{"compound": "tetragonal Ca11Bi2O11", "space_group": "I4/mmm", "method": "r2SCAN, for the best-conducting or the mean polarisation", "energy of the lowest plasmon for the best-conducting or the mean polarisation [eV]": 2.57}
{"compound": "SnW3O9", "space_group": "P6/mmm", "method": "r2SCAN, for the best-conducting or the mean polarisation", "energy of the lowest plasmon for the best-conducting or the mean polarisation [eV]": 2.66}
{"compound": "Hf2TaN3", "space_group": "P63/mmc", "method": "r2SCAN, for the best-conducting or the mean polarisation", "remark": "above a zero of ε1 at 0.63 eV that is too damped to count", "energy of the lowest plasmon for the best-conducting or the mean polarisation [eV]": 16.46}
{"compound": "rhombohedral Ge2Se3", "space_group": "R-3m", "method": "r2SCAN, for the best-conducting or the mean polarisation", "remark": "above a zero of ε1 at 1.31 eV that is too damped to count", "energy of the lowest plasmon for the best-conducting or the mean polarisation [eV]": 18.69}
{"compound": "Ca2P", "space_group": "R-3m", "method": "r2SCAN, for the best-conducting or the mean polarisation", "remark": "above a zero of ε1 at 0.72 eV that is too damped to count", "energy of the lowest plasmon for the best-conducting or the mean polarisation [eV]": 10.73}
{"compound": "tetragonal Cu4SiS5", "space_group": "I-4", "method": "r2SCAN, for the best-conducting or the mean polarisation", "energy of the lowest plasmon for the best-conducting or the mean polarisation [eV]": 1.67}
{"compound": "tetragonal Ca3LaIr", "space_group": "P4/mmm", "system": "wavelength: 633, thickness: 10", "method": "PBEsol, for the best-conducting or the mean polarisation", "remark": "above a zero of ε1 at 3.91 eV that is too damped to count", "energy of the lowest plasmon for the best-conducting or the mean polarisation [eV]": 9.64}
{"compound": "tetragonal Li4MgHf15N20", "space_group": "P4/m", "method": "r2SCAN, for the best-conducting or the mean polarisation", "energy of the lowest plasmon for the best-conducting or the mean polarisation [eV]": 2.00}
{"compound": "CaNi8F24", "space_group": "R32", "system": "wavelength: 555, thickness: 200", "method": "r2SCAN, for the best-conducting or the mean polarisation", "energy of the lowest plasmon for the best-conducting or the mean polarisation [eV]": 2.06}
{"compound": "LaAl3Si4", "space_group": "P-4m2", "method": "r2SCAN, for the best-conducting or the mean polarisation", "energy of the lowest plasmon for the best-conducting or the mean polarisation [eV]": 15.21}
{"compound": "cubic Sr4MgPd", "space_group": "F-43m", "system": "wavelength: 633, thickness: 10", "method": "r2SCAN, for the best-conducting or the mean polarisation", "energy of the lowest plasmon for the best-conducting or the mean polarisation [eV]": 6.86}
{"compound": "CaY5P2S4", "space_group": "C2/m", "method": "r2SCAN, for the best-conducting or the mean polarisation", "energy of the lowest plasmon for the best-conducting or the mean polarisation [eV]": 1.98}
{"compound": "tetragonal Li5In10As", "space_group": "P4/mmm", "method": "r2SCAN+rVV10, for the best-conducting or the mean polarisation", "energy of the lowest plasmon for the best-conducting or the mean polarisation [eV]": 11.64}
{"compound": "rhombohedral Li5Ti8O16", "space_group": "R-3m", "method": "r2SCAN, for the best-conducting or the mean polarisation", "energy of the lowest plasmon for the best-conducting or the mean polarisation [eV]": 1.74}
{"compound": "orthorhombic MgHf2N3", "space_group": "Immm", "method": "r2SCAN, for the best-conducting or the mean polarisation", "energy of the lowest plasmon for the best-conducting or the mean polarisation [eV]": 2.35}
{"compound": "B2 NiGa", "system": "wavelength: 633, thickness: 10", "method": "r2SCAN, for the best-conducting or the mean polarisation", "remark": "above a zero of ε1 at 1.81 eV that is too damped to count", "energy of the lowest plasmon for the best-conducting or the mean polarisation [eV]": 17.89}
{"compound": "cubic RhPdAl2", "space_group": "Fm-3m", "system": "wavelength: 633, thickness: 10", "method": "PBEsol, for the best-conducting or the mean polarisation", "remark": "above a zero of ε1 at 2.28 eV that is too damped to count", "energy of the lowest plasmon for the best-conducting or the mean polarisation [eV]": 18.92}
{"compound": "Li3Ti4O8", "space_group": "Cm", "method": "r2SCAN, for the best-conducting or the mean polarisation", "energy of the lowest plasmon for the best-conducting or the mean polarisation [eV]": 1.54}
{"compound": "tetragonal Er2BiThO4", "space_group": "P4/mmm", "method": "r2SCAN, for the best-conducting or the mean polarisation", "energy of the lowest plasmon for the best-conducting or the mean polarisation [eV]": 2.08}
{"compound": "perovskite CaNiH3", "method": "r2SCAN, for the best-conducting or the mean polarisation", "energy of the lowest plasmon for the best-conducting or the mean polarisation [eV]": 1.96}
{"compound": "Nb2WO6", "space_group": "P42/mnm", "method": "r2SCAN, for the best-conducting or the mean polarisation", "energy of the lowest plasmon for the best-conducting or the mean polarisation [eV]": 3.41}
{"compound": "rhombohedral Ca2Al3Hf18N23", "space_group": "R3m", "system": "wavelength: 800, thickness: 10", "method": "r2SCAN, for the best-conducting or the mean polarisation", "energy of the lowest plasmon for the best-conducting or the mean polarisation [eV]": 2.95}
{"compound": "Mg3Zr4NbN8", "space_group": "R-3m", "method": "r2SCAN, for the best-conducting or the mean polarisation", "energy of the lowest plasmon for the best-conducting or the mean polarisation [eV]": 2.06}
{"compound": "tetragonal Sr4TiTa3O12", "space_group": "P4/mmm", "system": "wavelength: 633, thickness: 10", "method": "r2SCAN, for the best-conducting or the mean polarisation", "energy of the lowest plasmon for the best-conducting or the mean polarisation [eV]": 2.05}
{"compound": "orthorhombic DyHf3Ir2", "space_group": "Pmc2_1", "method": "r2SCAN, for the best-conducting or the mean polarisation", "remark": "above a zero of ε1 at 1.19 eV that is too damped to count", "energy of the lowest plasmon for the best-conducting or the mean polarisation [eV]": 15.20}
{"compound": "rhombohedral Si13C14P", "space_group": "R3", "method": "r2SCAN, for the best-conducting or the mean polarisation", "energy of the lowest plasmon for the best-conducting or the mean polarisation [eV]": 1.28}
{"compound": "B1 scandium monoselenide", "method": "r2SCAN, for the best-conducting or the mean polarisation", "energy of the lowest plasmon for the best-conducting or the mean polarisation [eV]": 2.50}
{"compound": "SrNbO3", "space_group": "I4/mcm", "method": "r2SCAN, for the best-conducting or the mean polarisation", "energy of the lowest plasmon for the best-conducting or the mean polarisation [eV]": 2.22}
{"compound": "Sr3BiF4", "space_group": "P4/mmm", "method": "r2SCAN, for the best-conducting or the mean polarisation", "energy of the lowest plasmon for the best-conducting or the mean polarisation [eV]": 2.37}
{"compound": "TaC", "space_group": "P63/mmc", "method": "r2SCAN+rVV10, for the best-conducting or the mean polarisation", "remark": "above a zero of ε1 at 0.57 eV that is too damped to count", "energy of the lowest plasmon for the best-conducting or the mean polarisation [eV]": 23.88}
{"compound": "cubic DyNi4Cd", "space_group": "F-43m", "method": "r2SCAN, for the best-conducting or the mean polarisation", "remark": "above a zero of ε1 at 0.43 eV that is too damped to count", "energy of the lowest plasmon for the best-conducting or the mean polarisation [eV]": 8.99}
{"compound": "orthorhombic NaCaTa2O6", "space_group": "Pmn2_1", "method": "r2SCAN, for the best-conducting or the mean polarisation", "energy of the lowest plasmon for the best-conducting or the mean polarisation [eV]": 1.82}